{"compound": "La4BiSb", "space_group": "I4mm, no. 107", "system": "tin at the antimony position (Sn(Sb)), substitution level 1/5", "method": "r2SCAN", "density of states within about 0.4 eV of the Fermi energy [states/eV per atom]": 1.096}
{"compound": "ordered Hf0.2Ti0.8Se2", "space_group": "P-3m1, no. 164", "system": "neutral titanium vacancy (V(Ti)) (site 2 of 2), 45 atoms per supercell", "method": "PBE+D3(BJ)", "density of states within about 0.4 eV of the Fermi energy [states/eV per atom]": 0.405}
{"compound": "Pt5InAs", "space_group": "P4/mmm", "system": "neutral In-on-As antisite, 28-atom cell", "method": "PBE", "density of states within about 0.4 eV of the Fermi energy [states/eV per atom]": 0.306}
{"compound": "Sr2TiNbO6", "space_group": "P4/mmm", "system": "Pb substituting for Ti, 1 in 4", "method": "PBEsol", "density of states within about 0.4 eV of the Fermi energy [states/eV per atom]": 0.205}